Calculated properties

vapor-phase conversion of InF₃ and In(CH₃)₃ into In(CH₃)F₂ and In(CH₃)₂F by exchange of ligands by ωB97X-D3(BJ) => ΔSr(T = 298 K, P = 1 bar) 6.1 J/(mol K), ΔZPE of reaction 3.6 kJ mol⁻¹
gas-phase silylation Ti(CH3)2Cp2 + SiH4 → Ti(SiH3)(CH3)Cp2 + CH4 by ωB97X-D3(BJ) => ΔSr(T = 298 K, P = 1 bar) -4.9 J/(mol K), ΔZPE of reaction 7.8 kJ mol⁻¹
the gas-phase protolysis RuCp2 + CH3CH2OH → Ru(CH3CH2O)Cp + CpH by ωB97X-D3(BJ) => ΔSr(T = 298 K, P = 1 bar) 46.0 J/(mol K), ΔZPE of reaction -4.7 kJ mol⁻¹
the gas-phase reaction HfCpCl3 + B(OH)(OSiH3)2 → Hf(OB(OSiH3)2)Cl3 + CpH, second reactant: a molecular model of boron's hydroxyl; surface modeled: silica by ωB97X-D3(BJ) (remark: the new group bends back onto the metal, which a surface may not allow) => ΔSr(T = 298 K, P = 1 bar) -3.4 J/(mol K)
the gas-phase protolysis WCl5 + H2O2 → W(OOH)Cl4 + HCl by ωB97X-D3(BJ) => ΔSr(T = 298 K, P = 1 bar) -14.2 J/(mol K), ΔZPE of reaction -7.6 kJ mol⁻¹
insertion channel of the gas-phase SiHCl + MoOCl₄ reaction leading to MoO(SiHCl₂)Cl₃ by ωB97X-D3(BJ) => ΔSr(T = 298 K, P = 1 bar) -160.2 J/(mol K), ΔZPE of reaction 11.6 kJ mol⁻¹
SiHCl₃ silylation of the tantalum precursor Ta((CH₃)₃CN)(N(CH₃)₂)3 in the gas phase, forming Ta((CH₃)₃CN)(N(CH₃)₂)2(SiCl₃) and releasing HN(CH₃)₂ by ωB97X-D3(BJ) => ΔSr(T = 298 K, P = 1 bar) 21.4 J/(mol K), ΔZPE of reaction 7.7 kJ mol⁻¹
the gas-phase ligand exchange Ta((CH3)3CN)(N(CH3)2)3 + AlH3 → TaH((CH3)3CN)(N(CH3)2)2 + AlH2(N(CH3)2) by ωB97X-D3(BJ) => ΔSr(T = 298 K, P = 1 bar) 37.3 J/(mol K)
gas-phase protolysis Ti(N(CH3)2)4 + CH3CH(CH3)OH → Ti(CH3CH(CH3)O)(N(CH3)2)3 + HN(CH3)2 by ωB97X-D3(BJ) => ΔSr(T = 298 K, P = 1 bar) 1.8 J/(mol K), ΔZPE of reaction 3.3 kJ mol⁻¹
gas-phase oxidative addition of GeH₄ to NiCl₂ to form NiH(GeH₃)Cl₂ by ωB97X-D3(BJ) (remark: spin-contaminated; a species has a lower, rearranged form) => ΔSr(T = 298 K, P = 1 bar) -114.2 J/(mol K), ΔZPE of reaction -4.2 kJ mol⁻¹
the gas-phase protolysis Pt(OH)Cl(CO)2 + H2O → Pt(OH)2(CO)2 + HCl by ωB97X-D3(BJ) => ΔSr(T = 298 K, P = 1 bar) -0.3 J/(mol K), ΔZPE of reaction -5.4 kJ mol⁻¹
the gas-phase protolysis SiF2(NH2)2 + NH3 → SiF(NH2)3 + HF by ωB97X-D3(BJ) => ΔSr(T = 298 K, P = 1 bar) -4.9 J/(mol K), ΔZPE of reaction -4.2 kJ mol⁻¹